DFT results

PBEsol on r2SCAN geometries gives Co diffusion via vacancies in divanadium nitride (P-31m, no. 162) (occupying the V lattice site, associated with a missing V atom) (remark: the same calculation in r2SCAN missed its lab check; a lower path may be missing) an activation energy of diffusion at a fixed vacancy concentration of 2.26 eV.
RPBE on r2SCAN geometries gives Mo diffusion via vacancies in titanium disilicide (Fddd, no. 70) (Ti-site substitutional–vacancy pair, vacancy also on the Ti site, a shortest and c longest axis) (remark: the same calculation in r2SCAN missed its lab check) an activation energy of diffusion at a fixed vacancy concentration of 4.74 eV.
DFT (r2SCAN) gives Cu migration by the vacancy mechanism in TiTaN2 (I41/amd) (an ordered alloy, on N's site, paired with a vacancy of N) (remark: this method missed its lab check) an activation energy of diffusion at a fixed vacancy concentration of 2.34 eV.
DFT (r2SCAN) predicts that Cu diffusion via vacancies in titanium trialuminide (I4/mmm, no. 139) (replacing aluminum, with an aluminum-site vacancy as its partner) (remark: this method missed its lab check) has an activation energy of diffusion at a fixed vacancy concentration of 1.15 eV.
optB86b-vdW on r2SCAN geometries predicts that Co diffusion via vacancies in vanadium nitride (P-6m2, no. 187) (replacing nitrogen, with a nitrogen-site vacancy as its partner) (remark: the same calculation in r2SCAN missed its lab check; an upper bound; a lower path may be missing) has an activation energy of diffusion at a fixed vacancy concentration of 2.34 eV.
RPBE on r2SCAN geometries gives Ag migration by the vacancy mechanism in MoN (Pnma) (on Mo's site, paired with a vacancy of Mo, axes b < c < a) (remark: the same calculation in r2SCAN missed its lab check; the perfect host can distort, which makes this less sure; a structure wasn't relaxed in its final electronic state) an activation energy of diffusion at a fixed vacancy concentration of 2.31 eV.
optB86b-vdW on r2SCAN geometries predicts that Co migration by the vacancy mechanism in NbC (Fm-3m) (on C's site, paired with a vacancy of C) (remark: the same calculation in r2SCAN missed its lab check) has an activation energy of diffusion at a fixed vacancy concentration of 2.37 eV.
optB86b-vdW on r2SCAN geometries predicts that Mn diffusion via vacancies in hafnium nitride (Fm-3m, no. 225) (replacing nitrogen, with a nitrogen-site vacancy as its partner) (remark: the same calculation in r2SCAN missed its lab check) has an activation energy of diffusion at a fixed vacancy concentration of 2.36 eV.